Simulation summary

Q: What does r2SCAN+U give for Rb2Mn(SO4)2·6H2O (space group P21/c)?
A: The E_hull is 0.0 meV atom⁻¹ and the volumetric mass density is 2.50 g/cm^3.
Experimentally, Rb2Mn(SO4)2·6H2O (P21/c) has a density of 2.459 g/cm³ (293 K).

Task: estimate the r2SCAN + SOC result for SrLaScO4 (space group Cmc21).
Answer: spin splitting ΔE_VB 0.00 meV and spin splitting Δ_CB 0.00 meV